Simulation summary

1. MnFe2Si (Fm-3m), Pd substituting for Fe, 1 in 16: DFT (PBEsol) density of states within about 0.4 eV of the Fermi energy 0.822 states/eV per atom, spin polarisation of the electronic states near the Fermi level 79.78 %, total magnetization of the cell 26.01 μB, max. atomic spin moment m_s 2.527 μB
2. tetragonal Li4Rh2AlGa (P-4m2, no. 115): hybrid DFT (HSE06) density of states within about 0.4 eV of the Fermi energy 0.242 states/eV per atom
3. tetragonal SrLaTi2O6 (I-42m, no. 121), neutral La on the Ti site (LaTi), 40 atoms/cell: DFT (r2SCAN) density of states within about 0.4 eV of the Fermi energy 0.231 states/eV per atom
4. monoclinic Li4Fe3CoO8 (C2/m, no. 12), neutral Li on the Fe site (LiFe) (site 2 of 2), 32 atoms/cell: hybrid DFT (HSE06) (remark: doubtful: the cells may be in different spin or electronic states, so their differences needn't come from the stated change) density of states within about 0.4 eV of the Fermi energy 0.003 states/eV per atom, total magnetization of the cell 7 μB, max. atomic spin moment m_s 1.331 μB
5. Cr2MoVN4 (P-6m2), Al substituting for Cr, 12.5% Al: DFT (PBEsol) density of states within about 0.4 eV of the Fermi energy 0.477 states/eV per atom, spin polarisation of the electronic states near the Fermi level -1.94 %, total magnetization of the cell 1.433 μB, max. atomic spin moment m_s 0.369 μB
6. HfSi2 (C2/c), In substituting for Hf, 1 in 10: MS-PBEl density of states within about 0.4 eV of the Fermi energy 0.275 states/eV per atom
7. cubic Ti6PdAu (Pm-3, no. 200): hybrid DFT (HSE06) density of states within about 0.4 eV of the Fermi energy 0.804 states/eV per atom
8. CaTiIr2Ge (I-4m2): hybrid DFT (HSE06) density of states within about 0.4 eV of the Fermi energy 0.485 states/eV per atom
9. hexagonal Au7Al3 (P63mc, no. 186), Cd substitutional on Al (CdAl), 1 out of 12: DFT (PBEsol) density of states within about 0.4 eV of the Fermi energy 0.281 states/eV per atom
10. monoclinic Sc6PAs5 (C2/m, no. 12), Te substitutional on As (TeAs) (site 3 of 3), 1 out of 20: HISS density of states within about 0.4 eV of the Fermi energy 0.085 states/eV per atom
11. tetragonal Ti2CrPt9 (P4/mmm, no. 123): DFT (PBEsol) density of states within about 0.4 eV of the Fermi energy 0.712 states/eV per atom, spin polarisation of the electronic states near the Fermi level 44.87 %, max. atomic spin moment m_s 3.090 μB
12. monoclinic Sc3MoN4 (P2/c, no. 13): mBEEF density of states within about 0.4 eV of the Fermi energy 0.184 states/eV per atom
13. tetragonal Al4Ni3Ag (P-4m2, no. 115): DFT (r2SCAN) density of states within about 0.4 eV of the Fermi energy 0.332 states/eV per atom
14. monoclinic TaPt2S2Se4 (Cm, no. 8), neutral vacant S site (VS) (next to 2 Pt and 1 Ta), 27 atoms/cell: rVV10 density of states within about 0.4 eV of the Fermi energy 0.432 states/eV per atom
15. TiNbAl6 (C2/m): WC density of states within about 0.4 eV of the Fermi energy 0.331 states/eV per atom
16. Ta2CoAl3 (R-3m): DFT (PBEsol) density of states within about 0.4 eV of the Fermi energy 0.772 states/eV per atom
17. orthorhombic Zr4Ni7PdSb4 (Cmc21, no. 36), well-separated dopants: DFT (PBEsol) density of states within about 0.4 eV of the Fermi energy 0.605 states/eV per atom, pair interaction energy (negative = attractive) -0.041 eV
18. tetragonal HfPtPd2 (P4/mmm, no. 123): DFT (LDA) density of states within about 0.4 eV of the Fermi energy 0.382 states/eV per atom
19. tetragonal BaIrNiSi2 (I-4m2, no. 119), Pt substitutional on Ni (PtNi), 1 out of 5: DFT (PBEsol) density of states within about 0.4 eV of the Fermi energy 0.558 states/eV per atom
20. triclinic Ag4Al7 (P1, no. 1), Zn substitutional on Ag (ZnAg) (site 2 of 4), 1 out of 12: hybrid DFT (HSE06) density of states within about 0.4 eV of the Fermi energy 0.255 states/eV per atom
21. monoclinic Hf3Ni4Ge2Si2 (C2/m, no. 12), Ga substitutional on Si (GaSi), 1 out of 6: r2SCAN+SOC density of states within about 0.4 eV of the Fermi energy 0.360 states/eV per atom
22. Nb2VO6 (P42/mnm), neutral O vacancy (site 2 of 2), 36-atom cell: DFT (r2SCAN) (remark: not the ground state) density of states within about 0.4 eV of the Fermi energy 0.289 states/eV per atom, spin polarisation of the electronic states near the Fermi level 45.37 %, total magnetization of the cell 8.189 μB, max. atomic spin moment m_s 1.889 μB
23. hexagonal Ti2C (P-62m, no. 189): DFT (PBEsol) density of states within about 0.4 eV of the Fermi energy 0.712 states/eV per atom
24. Y2ScInN (P4/mmm): HSEsol density of states within about 0.4 eV of the Fermi energy 0.412 states/eV per atom